First-principles data

Q: What does r2SCAN give for HfTeS [#12]?
A: The formation energy is -1.42 eV per atom.

Q: What does r2SCAN give for Ti4CoN3 [#194]?
A: The density is 5.69 g/cm³, the energy above competing phases is 100 meV/atom, the cohesive energy is 6.20 eV/atom and the states at Fermi level is 0.61 per eV per atom.

Q: What does Boltzmann equation in r2SCAN+U give for MnTi2GeO6 [R3]?
A: The share of the lattice thermal conductivity that is tunnelling between modes at 300 K by the Boltzmann equation in r2SCAN+U is 41.98 % and the mean width of the phonons, as a share of their frequency, at 300 K by the Boltzmann equation in r2SCAN+U is 7.75 %.

Q: What does r2SCAN give for MoGaSi [Fdd2]?
A: The shear modulus is 118 GPa and the Young's modulus is 293 GPa.